First-principles data

crystal; case; theory; minimum interatomic distance between Al of the adsorbed molecule and W of the substrate surface [angstrom]; minimum interatomic distance between O of the adsorbed molecule and W of the substrate surface [angstrom]; precursor Al height above the top non-hydrogen atom of the undisturbed layer [angstrom]; sum of the Bader net atomic charges over the adsorbed molecule [e]
bare W(110) slab; "isopropoxodimethylaluminium adsorbed on a full inhibitor layer of butanethiol (bound by BuSH → C4H9* + S* + ½ H2; 2.7 per nm²), less one molecule per cell,, cell footprint 1.48 nm²"; r²SCAN+rVV10; 2.79; 2.10; -2.1; -0.09